First-principles data

Ta2AlC (space group P63/mmc), Ru on Al's site
functional: r²SCAN
μ(Ru): 0.5 Bohr magnetons
relaxation volume: 1.2 Å3
d_min(Ru-Ta): 2.84 angstrom
d_min(Ru-Al): 2.89 angstrom

Cu (copper) (space group Fm-3m, no. 225), ruthenium impurity atom on the (111) facet, unreconstructed, with the A step (close-packed, with a square microfacet), on the vicinal (557) surface with terraces 12.4 Å wide, one Ru per 7.6 Å of step, with Ru in place of a step-edge Cu atom
functional: PBEsol
μ(Ru): 0.4 Bohr magnetons